According to RPBE on r2SCAN geometries, Cr migration by the vacancy mechanism in NiAl in Pm-3m (on Ni's site, paired with a vacancy of Ni) has a μ(Cr) in the lowest-energy state of 2.62 μ_B. According to PBEsol on r2SCAN geometries, vacancy-mediated Cr diffusion in tungsten hemicarbide in P-31m (substitutional on the W site, paired with V_W) has a μ(Cr) at the transition state of 0 μ_B. According to PBEsol on r2SCAN geometries, Cr replacing vanadium in vanadium aluminium carbide in P6₃/mmc has a magnetic moment on the Cr atom of 0 μ_B.